First-principles data

Crystal, Case, Functional, Remark, Effective coordination of Si atoms, Mean bond length around Si [Å], Effective coordination of Zr atoms, Mean bond length around Zr [Å], Effective coordination of O atoms, Mean bond length around O [Å]
Si-substituted ZrO2 with the tetragonal P42/nmc structure and an Si cation fraction of 6.25%, "clamped to the polar phase's (001) plane at -3% biaxial strain, in its own lowest orientation, one quasi-random Zr30Si2O64 cell", r2SCAN+rVV10, "the tetragonal cell is distorted, and is tetragonal only on average", 4.0, 1.660, 6.4, 2.126, 3.0, 2.068